Computed values

2H-MoTe2 in P63/mmc, interstitial Co; r2SCAN+rVV10 (remark: this charge state isn't settled); r$_{min}$(Co–Mo), charge state q = +1 2.36 angstrom